Computed values

Crystal	Space group	Theory	400–700 nm absorption cross section per volume of a sphere in water in the small-particle limit [μm²/μm³]	700–1350 nm absorption cross section per volume of a sphere in water in the small-particle limit [μm²/μm³]
orthorhombic NiRuY$_3$	Pmmn	r2SCAN meta-GGA	15	4.8
tetragonal Ir$_3$La$_2$P$_4$Zn	P-4m2	r2SCAN meta-GGA	15	8.4